Calculated properties

* CsK3As2O5 [Cm]: r2SCAN meta-GGA m_h* (14° from a) 1.9 mₑ, effective hole mass along a direction tilted 14° from the normal to the a–b plane 4.1 mₑ, b-axis hole mass m_h,b 11 mₑ
* RbZnSbBr6 [P312]: r²SCAN+rVV10 hole effective mass in the ab plane 13 mₑ, hole effective mass along c 14 mₑ
* Cs2LiIr(CN)6 [Fm-3m]: r²SCAN shifted to the HSE06 gap with spin–orbit coupling refractive index in the long-wavelength limit 1.69, optical permittivity ε_opt 2.87, 589 nm refractive index 1.72, Abbe number 43, optical absorption edge at 1 μm⁻¹ (direct transitions only) 6.87 eV, computed onset–gap separation (E_onset − E_gap) 0.41 eV
* rocksalt rubidium fluoride: r2SCAN meta-GGA band gap pressure coefficient 131 meV/GPa, computed bandgap volume deformation potential α_V -3.97 eV, computed direct-gap volume deformation potential a_V -5.10 eV, bulk modulus 30.4 GPa [measured: bulk modulus = 27.72 GPa (rock salt, 295 K, adiabatic, from single-crystal constants, ultrasonic pulse)]
* gadolinium fluorosulfide [P4/nmm]: r2SCAN meta-GGA magnetic moment per atom 0.00 μB/atom
* PuAsN [Cmcm]: r2SCAN meta-GGA nearest-neighbour Pu–N distance 2.26 Å, nearest-neighbour As–As distance 2.49 Å
* Sr4Rh2Ag [Cm]: r2SCAN meta-GGA nearest-neighbour Rh–Rh distance 2.51 Å, nearest-neighbour Rh–Ag distance 2.68 Å, nearest-neighbour Sr–Rh distance 2.93 Å, nearest-neighbour Sr–Ag distance 3.18 Å
* Mg2CrTaN4 [P2/m]: r2SCAN meta-GGA nearest-neighbour Ta–N distance 2.08 Å, nearest-neighbour Cr–N distance 2.10 Å, nearest-neighbour Mg–N distance 2.18 Å
* Ba6Bi2Te3O18 [Immm]: r2SCAN meta-GGA band gap pressure coefficient 2.4 meV/GPa, computed bandgap volume deformation potential α_V -0.25 eV, bulk modulus 107 GPa
* SrCa7Mn7TiO23 [P1]: HSE06 hybrid DFT computed band gap in one spin channel 3.67 eV
* Ba2RhIr3O12 [C2]: HSE06 hybrid DFT computed bandgap energy 0.59 eV
* K3AcNp2S6 [C2/m]: r²SCAN+rVV10 shifted to the HSE06 gap computed onset–gap separation (E_onset − E_gap) 0.27 eV, optical absorption edge at 10 μm⁻¹ (direct transitions only) 2.35 eV, linear absorption coefficient (direct transitions, 589 nm) 6.1 per μm, ideal solar cell efficiency η (thickness L = 0.5 μm, direct absorption) 19.3 %